Crystal & Symmetry & Method & Remark & Magnetic moment [μB per atom] \\
\hline
LiBC2O6 & No. 5 & hybrid DFT (HSE06) & - & 0.00 \\
Lu2AlSi2 & No. 71 & DFT-PBE & - & 0.00 \\
ErPt3Si & No. 99 & DFT-PBE & 4f moments left out & 0.00 \\
gadolinium oxycarbonate & No. 63 & DFT (r2SCAN) & - & 0.00 \\
KNbV2O8 & No. 12 & r2SCAN+rVV10 & - & 0.00 \\
BeGa2S4 & Pc & DFT (r2SCAN) & - & 0.00 \\
PdGa2S4 & I4/m & DFT (r2SCAN) & - & 0.00 \\
Np2Pt3Si4 & No. 63 & DFT-PBEsol & - & 0.00 \\
YTh2B6 & No. 191 & DFT (r2SCAN) & - & 0.00 \\
ZrMoSi & Pnma & DFT (r2SCAN) & - & 0.00 \\
KAgMoS4 & No. 82 & DFT (r2SCAN) & - & 0.00 \\
V5Ga3 & No. 140 & DFT-PBE & - & 0.00 \\